Simulation summary

crystal; symmetry; system; theory; remark; result; experimental value
ThRh2Si2(112) surface; I4/mmm; -; r2SCAN; -; surface energy 1.76 J/m2; -
Th2N2Te; I4/mmm; -; r2SCAN; -; "density 9.28 g/cm³; cohesive energy 6.83 eV/atom"; density = 9.44 g/cm³ ((Na0.25Bi0.75)2O2Cl type, X-ray density)
YSI; R-3m; -; HSE06+D3; -; net magnetic moment 0.00 μB/atom; -
YAcSe2; R-3m; -; r2SCAN; -; volume 27.5 Å³/atom; -
BaMo3B3(111) surface; Pm-3n; -; r2SCAN; -; surface energy 1.19 J/m2; -
TiOCl2; Imm2; -; r2SCAN+rVV10; -; formation energy -2.36 eV/atom; -
BeAl2O4; Fd-3m; (210) surface; r2SCAN; -; surface energy 2.07 J/m2; -
LiBiO2; Ibam; -; DD-r2SCANH with spin-orbit coupling; -; calculated band gap 3.69 eV; -
La3Tl; Pm-3m; -; PBE; -; calculated band gap 0.00 eV; band gap = 0 eV (L1_2, AuCu3 type, a metal, no gap)
RbGeBr3; R3m; -; r2SCAN+rVV10; -; net magnetic moment 0.00 μB/atom; -
sodium-doped SnS with a dopant concentration of 10^19.4 cm⁻³, annealed at 350 °C after growth at 380 °C, an anion share of 1 and a hydrogen partial pressure of 10^−4 bar; -; -; HSE (33% exact exchange) defect energies in mass action; "hydrogen from H2 or its compound with the anion, whichever gives it the lower chemical potential; in holes, at the solubility limit"; log10 of the doping limit per cm³ 19.37; -
Y2TiSnO7; Imma; neutral missing O atom (v_O), in the oxygen-rich limit; r2SCAN; -; formation energy 4.23 eV; -